Simulation summary

LAK run on LaNiO3 in Pm-3m finished: density of states within about 0.2 eV of the Fermi level = 0.238 states/eV per atom